Simulation summary

| crystal | space group | case | method | remark | result |
|---|---|---|---|---|---|
| CsCuSe | P63/mmc | on the lattice of TlCuSe | DFT (r2SCAN) | - | isotropic shear modulus μ (Hill approximation) 35.20 GPa; isotropic Young's modulus in the Voigt–Reuss–Hill (VRH) scheme 91.69 GPa; single-crystal elastic constant C11 126.2 GPa; single-crystal elastic constant C12 58.40 GPa; single-crystal elastic constant C13 56.41 GPa |
| Pt4Mo | I4/m | - | MEAM (force field) | without LO-TO splitting | highest phonon wavenumber at q = 0 (without LO–TO splitting) 189 cm⁻¹ |
| WTiN2 | P3m1 | under uniaxial strain of +0.8% in the [1-100] direction | DFT (PBEsol) | - | volume 11.8 Å³/atom |
| CaPdGe | P21/c | on the lattice of CaPdSi | DFT (PBEsol) | - | Debye temperature from elastic constants 282.3 K |